r2SCAN meta-GGA predicts that tetragonal SrIrPtAl2 (P4/nmm) has a width of hyperbolic range of 0.00 eV and a mean interband ε2 from 800 to 2500 nm of 29.